Calculated properties

* Th2Pt3CuAl4 in P-4m2: r²SCAN avg. Bader vol. (Th) 22.3 Å3, avg. Bader vol. (Pt) 31.7 Å3, avg. Bader vol. (Cu) 18.6 Å3, avg. Bader vol. (Al) 7.5 Å3
* SnRbICl2 in P2_1/m: r²SCAN+rVV10 avg. Bader vol. (Rb) 28.5 Å3, avg. Bader vol. (Sn) 27.0 Å3, avg. Bader vol. (I) 49.5 Å3, avg. Bader vol. (Cl) 34.2 Å3
* Te2SO4F6 in P2_12_12_1: r²SCAN avg. Bader vol. (Te) 15.4 Å3, avg. Bader vol. (S) 3.5 Å3, avg. Bader vol. (O) 15.5 Å3, avg. Bader vol. (F) 16.0 Å3
* GdHoO2Se in P3m1: r²SCAN avg. Bader vol. (Gd) 15.3 Å3, avg. Bader vol. (Ho) 14.1 Å3, avg. Bader vol. (O) 14.2 Å3, avg. Bader vol. (Se) 29.6 Å3
* HgIn2SnBr4 in C2/m: r²SCAN+rVV10 avg. Bader vol. (Hg) 33.7 Å3, avg. Bader vol. (In) 26.7 Å3, avg. Bader vol. (Sn) 23.1 Å3, avg. Bader vol. (Br) 34.8 Å3
* Al8Mn4Pr in I4/mmm: r²SCAN avg. Bader vol. (Pr) 20.0 Å3, avg. Bader vol. (Mn) 17.8 Å3, avg. Bader vol. (Al) 14.6 Å3
* CaSiO3 in Imma: r²SCAN avg. Bader vol. (Ca) 10.2 Å3, avg. Bader vol. (Si) 2.5 Å3, avg. Bader vol. (O) 10.9 Å3
* InBaNaTe3 in P2_1/m: r²SCAN+rVV10 avg. Bader vol. (Na) 10.8 Å3, avg. Bader vol. (Ba) 29.7 Å3, avg. Bader vol. (In) 24.1 Å3, avg. Bader vol. (Te) 51.6 Å3
* Ru5Ti4Ge in P4/mmm: r²SCAN avg. Bader vol. (Ti) 9.0 Å3, avg. Bader vol. (Ru) 18.7 Å3, avg. Bader vol. (Ge) 12.7 Å3
* TlF in Pbcm: r²SCAN+rVV10 avg. Bader vol. (Tl) 27.0 Å3, avg. Bader vol. (F) 13.9 Å3
* SnSr in Cmcm: r²SCAN avg. Bader vol. (Sr) 22.7 Å3, avg. Bader vol. (Sn) 47.1 Å3
* NbSm3O4S3 in Pna2_1: r²SCAN avg. Bader vol. (Sm) 15.8 Å3, avg. Bader vol. (Nb) 10.4 Å3, avg. Bader vol. (O) 12.7 Å3, avg. Bader vol. (S) 25.2 Å3
* NiLaSb in I4_1md: r²SCAN avg. Bader vol. (La) 23.1 Å3, avg. Bader vol. (Ni) 19.0 Å3, avg. Bader vol. (Sb) 29.6 Å3
* TeSe4 in Cc: r²SCAN+rVV10 avg. Bader vol. (Te) 27.7 Å3, avg. Bader vol. (Se) 32.7 Å3
* CuLaPCl in R-3m: r²SCAN+rVV10 avg. Bader vol. (La) 21.1 Å3, avg. Bader vol. (Cu) 14.1 Å3, avg. Bader vol. (P) 22.8 Å3, avg. Bader vol. (Cl) 32.3 Å3
* NpPb2K3Se6 in C2/m: r²SCAN+rVV10 avg. Bader vol. (K) 21.7 Å3, avg. Bader vol. (Pb) 25.3 Å3, avg. Bader vol. (Np) 20.3 Å3, avg. Bader vol. (Se) 37.7 Å3
* Ti3PdSr4O12 in P-1: r²SCAN avg. Bader vol. (Sr) 15.4 Å3, avg. Bader vol. (Pd) 10.3 Å3, avg. Bader vol. (Ti) 6.7 Å3, avg. Bader vol. (O) 12.2 Å3
* Zn5CuFe4 in P4/mmm: r²SCAN avg. Bader vol. (Fe) 12.4 Å3, avg. Bader vol. (Cu) 12.4 Å3, avg. Bader vol. (Zn) 12.6 Å3
* ZnCuHf4 in P4/mmm: r²SCAN avg. Bader vol. (Hf) 18.1 Å3, avg. Bader vol. (Cu) 19.1 Å3, avg. Bader vol. (Zn) 20.1 Å3
* C22H26CdN4O6 in C2: r²SCAN+rVV10 avg. Bader vol. (N) 13.4 Å3, avg. Bader vol. (H) 5.7 Å3, avg. Bader vol. (Cd) 16.0 Å3, avg. Bader vol. (C) 9.1 Å3, avg. Bader vol. (O) 16.3 Å3
* SnGa3Zn4Ba2 in P-4m2: r²SCAN avg. Bader vol. (Ba) 26.4 Å3, avg. Bader vol. (Zn) 19.6 Å3, avg. Bader vol. (Ga) 22.9 Å3, avg. Bader vol. (Sn) 27.9 Å3
* Sn2Al2Ca in P-3m1: r²SCAN avg. Bader vol. (Ca) 15.4 Å3, avg. Bader vol. (Al) 13.6 Å3, avg. Bader vol. (Sn) 44.4 Å3
* Au3Ge2 in Cmcm: r²SCAN avg. Bader vol. (Au) 20.8 Å3, avg. Bader vol. (Ge) 16.3 Å3
* RuTiP in P-62m: r²SCAN avg. Bader vol. (Ti) 9.6 Å3, avg. Bader vol. (Ru) 15.8 Å3, avg. Bader vol. (P) 15.6 Å3